Calculated properties

Crystal	Space group	Case	Theory	Result
Ga2 Se2 Te1	I41md	-	HSE	computed direct gap Eg^dir 2.66 eV
Cd1 In1 Pt1	I4/mmm	-	GGA-PBE	net magnetization 0.00 μB/atom
B1 La1 Mg1 O4	P21/c	-	r²SCAN	average volume per atom 12.7 A^3/atom
Al5 Ga3	Cmmm	-	r²SCAN	width of the spectral range with hyperbolic behavior 0.00 eV; CIELAB chroma C*ab 0.00; lightness L* 97; CIE a* 0.00; yellowness (b*) 0.00; minimum plasma energy over polarizations 11.82 eV
Ag4 Cd1 Sr1	P-6m2	-	r2SCAN, from the Fermi surface	⟨ħω_p⟩ 6.15 eV
Ga1 In1 Li1	Pmma	wavelength: 250, thickness: 10	PBEsol, from the optical spectrum	Drude plasma energy ħω_p 5.33 eV
half-Heusler MgPdSb	F-43m	-	r2SCAN with spin-orbit coupling	r2SCAN mean spin splitting at EF 34 meV
F1 In2 N3 Zn2	Pmc21	-	HSE	computed band gap 1.22 eV